## Zn2Co3Hf (No. 123)
PET-OMat-S (machine-learned potential) results
C44: 79.19 GPa
VRH Poisson's ratio: 0.314
aggregate compressional wave velocity V_P: 4.773 km s⁻¹
polycrystalline transverse sound velocity: 2.485 km s⁻¹
Θ_D (elastic): 350.7 K

## IrHf3Zr2 (No. 166)
MACE-MPA-0 (machine-learned potential) results
C44: 52.56 GPa
VRH Poisson's ratio: 0.305
aggregate compressional wave velocity V_P: 4.124 km s⁻¹
polycrystalline transverse sound velocity: 2.183 km s⁻¹
Θ_D (elastic): 262.7 K

## SnInTi6 (No. 187)
MACE-MPA-0 (machine-learned potential) results
C44: 28.65 GPa
VRH Poisson's ratio: 0.431
aggregate compressional wave velocity V_P: 4.793 km s⁻¹
polycrystalline transverse sound velocity: 1.669 km s⁻¹
Θ_D (elastic): 215.4 K

## Hg3MgS4 (No. 215)
PBEsol results
C44: 24.01 GPa
VRH Poisson's ratio: 0.377
aggregate compressional wave velocity V_P: 3.567 km s⁻¹
polycrystalline transverse sound velocity: 1.587 km s⁻¹
Θ_D (elastic): 183.0 K

## GaInSSe2 (No. 160)
PET-OMat-S+D3(BJ) (machine-learned potential) results
C44: 10.22 GPa
VRH Poisson's ratio: 0.266

## CuSiBiS (R3m)
PBEsol results
C44: 16.46 GPa
VRH Poisson's ratio: 0.307
aggregate compressional wave velocity V_P: 3.925 km s⁻¹
polycrystalline transverse sound velocity: 2.072 km s⁻¹
Θ_D (elastic): 244.2 K

## Y2Cu3Si (R-3m)
PET-OMat-S (machine-learned potential) results
C44: 36.06 GPa
VRH Poisson's ratio: 0.306
aggregate compressional wave velocity V_P: 4.715 km s⁻¹
polycrystalline transverse sound velocity: 2.493 km s⁻¹
Θ_D (elastic): 322.7 K

## BaTa2P2 (I4/mmm)
PET-OMat-S (machine-learned potential) results
C44: 41.79 GPa
VRH Poisson's ratio: 0.343